ordered Mg₀.₈₇₅Zn₀.₁₂₅ (P3m1), neutral Zn-site vacancy, 72-atom cell; AM05; density of states N(E) averaged over approximately E_F ± 0.4 eV: 0.366 states/eV per atom
Al₃GaN₂PSb (Amm2); r²SCAN; density of states N(E) averaged over approximately E_F ± 0.4 eV: 0.142 states/eV per atom; formation energy referenced to the Amm2 phases of Ga₄N₂PSb and Al₄N₂PSb: -2.308 meV per atom
Ti₅FeN₆ (C2/m); r²SCAN (remark: not the ground state); density of states N(E) averaged over approximately E_F ± 0.4 eV: 0.389 states/eV per atom; spin polarization near the Fermi level: -12.96 %; largest atomic spin magnetic moment: 3.400 Bohr magnetons
Re₃SnS₄Te₄ (R3m); HISS; density of states N(E) averaged over approximately E_F ± 0.4 eV: 0.317 states/eV per atom
AgCu₂Al₄ (Fmm2); TM; density of states N(E) averaged over approximately E_F ± 0.4 eV: 0.361 states/eV per atom
Au₂Sn₃ (P6₃/mmc); HSE06 (remark: doubtful); density of states N(E) averaged over approximately E_F ± 0.4 eV: 0.345 states/eV per atom
Sc5GeS5 (C2/m); LDA; density of states N(E) averaged over approximately E_F ± 0.4 eV: 0.230 states/eV per atom
Pd₃Pt₃Ge₈ (P2/m); r²SCAN; density of states N(E) averaged over approximately E_F ± 0.4 eV: 0.323 states/eV per atom
LaRhAl₄Si₂ (P4/mmm), Sn replacing Al, 1 in 16; r²SCAN; density of states N(E) averaged over approximately E_F ± 0.4 eV: 0.280 states/eV per atom
TiAs (Cmcm); r²SCAN; density of states N(E) averaged over approximately E_F ± 0.4 eV: 0.528 states/eV per atom
HfW₃N₂ (P4mm), neutral W-site vacancy (site 2 of 3), 24-atom cell; r²SCAN; density of states N(E) averaged over approximately E_F ± 0.4 eV: 0.410 states/eV per atom
anti-ThCr2Si2-type Gd₂BiO₂; r²SCAN; density of states N(E) averaged over approximately E_F ± 0.4 eV: 0.126 states/eV per atom; spin polarization near the Fermi level: -3.54 %; largest atomic spin magnetic moment: 6.845 Bohr magnetons
TaWN (P4/nmm), Nb substituting for Ta, 1 in 8; WC; density of states N(E) averaged over approximately E_F ± 0.4 eV: 0.268 states/eV per atom
PtPd₃Sb (C2/m), Au replacing Pd (next to 6 Pd, 1 Pt and 5 Sb), 1 in 18; r²SCAN; density of states N(E) averaged over approximately E_F ± 0.4 eV: 0.585 states/eV per atom
ordered NbW₀.₅Mo₁.₅ (Cmmm); HSE06; density of states N(E) averaged over approximately E_F ± 0.4 eV: 0.455 states/eV per atom
YSi₂ (Fddd); HISS; density of states N(E) averaged over approximately E_F ± 0.4 eV: 0.314 states/eV per atom